Task: estimate the r²SCAN ΔSCF on r²SCAN+rVV10 geometries result for a surface Ga atom (bonded to 3 N, and to O of the adsorbate; level with the adsorbate-free surface's top heavy atom) beside intact adsorbed O3 on GaN(10-10) (clean surface) (at a coverage of 1.01/nm²) (remark: its lab check passed, but had no case like this; at best metastable, as a reacted form is lower).
Answer: Ga 2p3/2 chemical shift referenced to the substrate's own Ga 2p3/2 line 0.45 eV, initial-state contribution to the Ga 2p3/2 core-level shift relative to the substrate peak 0.14 eV and final-state term of ΔE_B(Ga 2p3/2) relative to the substrate peak 0.31 eV

Q: What does harmonic transition-state theory on r²SCAN+rVV10//rev-vdW-DF2 give for the reaction SiFI* → SiF* + I* on Si/Ti-terminated Ti5Si3(0001) (remark: the same calculation in rev-vdW-DF2 missed its lab check on barriers; run without spin, with rev-vdW-DF2's change with spin added; the program warned about an electronic state; the barrier may be far too high, as the top wasn't joined to the reactant; no saddle, as the path falls straight to the products)?
A: The log10 k_fwd (s⁻¹) at 200 °C is 4.5, the log10 k_fwd (s⁻¹) at 300 °C is 5.9, the log10 k_fwd (s⁻¹) at 400 °C is 6.9 and the log10 of the reverse rate coefficient in s⁻¹ per surface site at 300 °C, for unit coverages of the reacting species is -2.8.

Task: estimate the rev-vdW-DF2 result for the elementary step RhCl(CO)2* + Si* → Rh(CO)2* + SiCl* on Rh(100) (remark: this method puts whole depositions too far uphill).
Answer: reaction energy with each species adsorbed separately -0.25 eV

Q: What does HSE06 on r²SCAN geometries give for a Ga atom (bonded to 5 O at 1.88 to 1.99 Å) in amorphous In-Ga-Zn-O (In:Ga:Zn = 4:1:1) (pristine structure from quench run 5) (remark: such values missed their lab check; a learned potential made the glass)?
A: The ⁷¹Ga quadrupolar coupling constant C_Q is 22.2 MHz.

Q: What does HSE06 give for Ag on Sn's site in rutile SnO2 (space group P42/mnm) (charge 0, spin 1/2, about C2h symmetry, nucleus: O with 2 Sn at 2.02 Å and 1 Ag at 2.17 Å, 2.17 Å from the atom with the most spin, mean of 2 alike)?
A: The a_iso(¹⁷O) is -74.7 MHz, the ¹⁷O dipolar hyperfine coupling T (A∥ = a_iso + 2T) is -38.4 MHz, the e²qQ/h for ¹⁷O is 7.93 MHz, the nuclear quadrupole coupling asymmetry η is 0.17, the Voronoi spin population of the atom is 0.235 electrons and the s-projected spin magnetization within the atom's PAW sphere is 0.010 electrons.

Q: What does r²SCAN-D4//ωB97X-D3(BJ) give for the gas-phase ligand exchange NbH3Cp2 + Al(CH3)3 → NbH3(CH3)Cp + Al(CH3)2Cp (remark: not checked against measurements)?
A: The 298 K reaction enthalpy is 205.2 kJ mol⁻¹.

Task: estimate the RPBE//r²SCAN+rVV10 result for the etch reaction 1/2 Ga2O3(s) + 3 HCl(g) + PEt3(g) → GaCl3(PEt3)(g) + 1.5 H2O(g) of Ga2O3 in its bulk form (space group C2/m) (remark: only r2SCAN+rVV10 has a lab check's verdict).
Answer: overall reaction energy per atom removed -2.20 eV

Q: What does HSE06 on r²SCAN geometries give for SnO2 (P42/mnm) with Se on 3.12% of the O sites (1.7×10²¹ cm⁻³) (periodic array of neutral dopants, at the undoped r2SCAN lattice, site symmetry m, no spin-orbit coupling) (remark: not checked against measurements; another form is close in energy, and other methods may prefer it; other states lie between the host-like edges)?
A: The calculated minimum filled-to-empty band gap E_gap of the doped material across the Brillouin-zone sampling points is 2.032 eV.

Q: What does PBEsol give for In:ZrO2 in the antipolar Pbca phase, 6.25 cation% In, with compensating V_O on 1.56% of O sites (in-plane lattice fixed to the polar phase's (001) plane at -2% biaxial strain, most stable orientation of this phase, one Zr30In2O63 special quasirandom structure) (remark: not checked against measurements)?
A: The energy referenced to the polar Pca21 film is -38.4 meV per formula unit.

Q: What does RPBE//r²SCAN+rVV10 give for the removal of one surface atom as Mo(g) on clean Mo(211) surface after uptake of 8.3 N atoms/nm² (surface area of 0.97 nm² per cell) (remark: not checked against measurements; a rebuilt layer, which a real surface needn't reach; an upper bound; r2SCAN+rVV10's magnetism here may be an artefact)?
A: The energy of removal at the most favourable site found, using surface ligands where any are needed is 6.11 eV.

Task: estimate the PBEsol ΔSCF on r²SCAN+rVV10 geometries result for a C atom (in C2H6N; bonded to 3 H and N; C-N 1.45 Å) of reacted ZrCp(NMe2)3 (split into C9H17N2Zr (on Al and N) and C2H6N (on Al)) on AlN(10-10) (clean surface) (at a coverage of 0.59/nm²) (remark: its lab check passed, but had no case like this; other products may be lower).
Answer: C 1s BE (vs. E_vac of the adsorbate-free surface, one-point calibration to experiment) 289.98 eV

Task: estimate the RPBE//rev-vdW-DF2 result for the reaction Ru(CH2CHCHCH2)(PhEt)* + O* → Ru(CH2CHCHCH2)* + cyclo[C(CH2CH3)(O)CHCHCHCHCH]* on Ru(0001) (PhEt: ethylbenzene) (remark: this method puts whole depositions too far uphill; a bond is so stretched that an adsorbate may be little more than its pieces).
Answer: reaction energy with each species adsorbed separately 0.45 eV